DFT results

* amorphous InGaZnO4, Ga atom (bonded to 4 O; 3.16 Å from the defect) at an O vacancy holding one H (charge +1; as H on metal; the missing O was bonded to 3 In and 1 Ga; nearest metals In at 1.9 Å, In at 2.1 Å, Ga at 2.4 Å, In at 2.4 Å and Ga at 3.3 Å): r²SCAN (remark: not checked against measurements; a learned potential made the glass; includes a lasting rearrangement of the glass; without the cell's charged background, about 0.2 eV higher per unit of positive charge; with the core hole its sign may differ) Ga 1s BE shift (initial state only) vs. mean Ga BE of the defect-free film 0.15 eV, Ga 1s binding energy shift without final-state effects, relative to the same atom in the absence of the defect 0.33 eV